Calculated properties

compound, system, functional, remark, density of states at the Fermi level in cation plane 1 [per eV per cation], density of states at the Fermi level in cation plane 2 [per eV per cation], density of states at the Fermi level in cation plane 3 [per eV per cation], density of states at the Fermi level in cation plane 4 [per eV per cation], density of states at the Fermi level in cation plane 5 [per eV per cation], density of states at the Fermi level in cation plane 6 [per eV per cation]
(0001)-oriented wurtzite-type AlN between N-terminated MoN(0001) electrodes at zero bias, "8 cation planes thick, NiAs-type MoN strained to fit the film, abrupt single-domain model, planes counted from the interface that the polarization points away from", r2SCAN+rVV10, not checked against measurements; an electrode reconstructed, 0.0022, 0.00022, 2e-05, 1.4e-05, 6.7e-05, 0.00043
ferroelectric o-phase (Pca21) Hf₀.₅Zr₀.₅O₂ (001) layer between two grounded W (110) contacts, "8 cation planes thick, ordered alloy, bcc W strained to fit the film, abrupt single-domain model, polarization counted from cubic fluorite, with 1 O removed for each outermost cation at its top interface, polarized toward the top interface, planes counted from the interface that the polarization points away from", r2SCAN+rVV10, not checked against measurements, 0.13, 0.0090, 0.00057, 0.00010, 0.00056, 0.0070
a shorted capacitor of polar (Pca21) Hf0.5Zr0.5O2 (111) between Ru(0001) electrodes, "6 cation planes thick, ordered alloy, hcp Ru strained to fit the film, abrupt single-domain model, polarization counted from cubic fluorite, polarized from bottom to top, with one O vacancy just above cation plane 5 from the bottom (by its place in the cubic fluorite), on a site that is fourfold in the bulk, one per 45 Å², neutral cell, planes counted from the interface that the polarization points away from", r2SCAN+rVV10, not checked against measurements, 0.093, 0.0056, 0.00035, 0.00069, 0.0082, 0.16